{"compound": "PbO", "system": "two-dimensional structure, in-plane strain: +1.5%, biaxial", "method": "DFT (PBE)", "electron affinity [eV]": 1.76}
{"compound": "BiInSb2Te6", "system": "sheet, +2.4% biaxial strain in its plane", "method": "PET-OMat-S (machine-learned potential)", "energy relative to the unstrained cell [meV/atom]": 7.357, "mean in-plane stress, positive in tension [N/m]": 1.412}
{"compound": "Ni5Cu3Al4", "space_group": "P3m1", "system": "5 GPa", "method": "DFT (PBEsol)", "change in volume [%]": -2.686}
{"compound": "SrMgSe2", "space_group": "R-3m", "method": "DFT (PBEsol)", "remark": "without LO-TO splitting", "highest zone-center phonon [cm-1]": 253}
{"compound": "HfZrW3Ti3Si8", "space_group": "Pmm2", "system": "+2.4% (001) biaxial strain", "method": "DFT (PBE)", "longest distance from Zr to its first shell of neighbours [Å]": 3.212, "strain normal to the (001) plane [%]": -2.837}
{"compound": "Tl2SnSe3", "space_group": "P-1", "system": "at the lattice parameters of K2SnSe3", "method": "DFT (PBEsol)", "mean distance to the nearest neighbour [Å]": 2.747, "mean distance from the Tl site to its first shell of neighbours [Å]": 3.643}
{"compound": "InAu2Sb3", "space_group": "Imm2", "method": "PET-MAD-S 1.6 (machine-learned potential)", "bulk modulus [GPa]": 61}
{"compound": "Pd2AuIn2", "space_group": "P3m1", "method": "PET-OMat-S (machine-learned potential)", "shear modulus (Hill average) [GPa]": 21.66, "Young's modulus (Hill average) [GPa]": 60.29, "elastic constant C11 [GPa]": 121.7, "elastic constant C12 [GPa]": 78.99, "elastic constant C13 [GPa]": 67.52, "elastic constant C33 [GPa]": 171.6}